Calculated properties

La5Ag2Sn (I4/mcm), neutral Sn vacancy, 32-atom cell, from the pure elements; DFT (PBEsol); formation energy 2.87 eV
Mg5PdZn2 (Fmmm), neutral Mg vacancy (6-fold site), 32-atom cell, from the pure elements; r2SCAN+SOC (remark: doubtful: it includes the strain energy of another functional's geometry); formation energy 0.64 eV
trigonal CoNiP₄W₂ (P3̄m1), Va_W (q = 0) defect, relative to the pure elements, supercell of 32 atoms; r2SCAN meta-GGA; formation energy 2.59 eV
rhombohedral B₆Ce₄Fe₃ (R3̄m), Va_Fe (q = 0) defect (6-fold site), relative to the pure elements, supercell of 52 atoms; MACE-MPA-0 (machine-learned potential); formation energy 2.33 eV
Hg5Zn3Te8 (P1), neutral Zn-on-Te antisite (site 4 of 8), 32-atom cell, from the pure elements; PET-OMAD-S (machine-learned potential); formation energy 2.13 eV
tetragonal Br₅Cs₂NbS (I4mm), Va_Br (q = 0) defect (site 1 of 2), relative to the pure elements, supercell of 36 atoms; DFT (PBEsol); formation energy 1.44 eV
tetragonal CFeHfRu₂ (P4/mmm), Nᵢ (q = 0) defect, relative to the pure elements, supercell of 30 atoms; r2SCAN meta-GGA; formation energy 0.70 eV
orthorhombic BiInMg (Pnma), In_Bi (q = 0) defect, relative to the pure elements, supercell of 24 atoms; PET-OMAD-S (machine-learned potential); formation energy 0.44 eV